intermetallic CaMgPb in Pnma | DFT (r2SCAN) | plasma frequency ω_p: 0.44 eV | r.m.s. Fermi speed: 2.40 ×10⁵ m/s | ρ·λ: 686 ×10⁻¹⁶ Ω m² | minimum unscreened plasma frequency: 0.36 eV | maximum Drude plasma frequency: 0.50 eV | product of resistivity and electron mean free path along the most favourable axis: 610 ×10⁻¹⁶ Ω m²
intermetallic Co3Ni2Ga3 in Pm | DFT (r2SCAN) | plasma frequency ω_p: 5.45 eV | r.m.s. Fermi speed: 5.45 ×10⁵ m/s | ρ·λ: 11.3 ×10⁻¹⁶ Ω m² | minimum unscreened plasma frequency: 5.02 eV | maximum Drude plasma frequency: 5.77 eV | product of resistivity and electron mean free path along the most favourable axis: 9.79 ×10⁻¹⁶ Ω m²
BaPb in Cmcm | DFT (r2SCAN) | plasma frequency ω_p: 2.14 eV | r.m.s. Fermi speed: 5.19 ×10⁵ m/s | ρ·λ: 61.1 ×10⁻¹⁶ Ω m² | minimum unscreened plasma frequency: 1.06 eV | maximum Drude plasma frequency: 2.77 eV | product of resistivity and electron mean free path along the most favourable axis: 39.4 ×10⁻¹⁶ Ω m²
NbVPd4 in Pmmm | DFT (r2SCAN) | plasma frequency ω_p: 3.46 eV | r.m.s. Fermi speed: 3.29 ×10⁵ m/s | ρ·λ: 15.4 ×10⁻¹⁶ Ω m² | minimum unscreened plasma frequency: 2.81 eV | maximum Drude plasma frequency: 3.96 eV | product of resistivity and electron mean free path along the most favourable axis: 12.6 ×10⁻¹⁶ Ω m²
intermetallic SrMg10Pd2 in Fmmm | DFT (r2SCAN) | plasma frequency ω_p: 4.64 eV | r.m.s. Fermi speed: 6.49 ×10⁵ m/s | ρ·λ: 16.2 ×10⁻¹⁶ Ω m² | minimum unscreened plasma frequency: 4.39 eV | maximum Drude plasma frequency: 4.91 eV | product of resistivity and electron mean free path along the most favourable axis: 14.6 ×10⁻¹⁶ Ω m²
rhodium selenide (Rh2Se3) in Pbcn | DFT (r2SCAN) | plasma frequency ω_p: 0.62 eV | r.m.s. Fermi speed: 2.17 ×10⁵ m/s | ρ·λ: 292 ×10⁻¹⁶ Ω m² | minimum unscreened plasma frequency: 0.52 eV | maximum Drude plasma frequency: 0.73 eV | product of resistivity and electron mean free path along the most favourable axis: 230 ×10⁻¹⁶ Ω m²
Sc6Sb3TeSe2 in C2/m | DFT (r2SCAN) | plasma frequency ω_p: 3.83 eV | r.m.s. Fermi speed: 5.24 ×10⁵ m/s | ρ·λ: 18.3 ×10⁻¹⁶ Ω m² | minimum unscreened plasma frequency: 3.69 eV | maximum Drude plasma frequency: 4.04 eV | product of resistivity and electron mean free path along the most favourable axis: 16.9 ×10⁻¹⁶ Ω m²
intermetallic LaIrSn in Pnma | DFT (r2SCAN) | plasma frequency ω_p: 2.86 eV | r.m.s. Fermi speed: 3.58 ×10⁵ m/s | ρ·λ: 25.6 ×10⁻¹⁶ Ω m² | minimum unscreened plasma frequency: 2.58 eV | maximum Drude plasma frequency: 3.14 eV | product of resistivity and electron mean free path along the most favourable axis: 23.1 ×10⁻¹⁶ Ω m²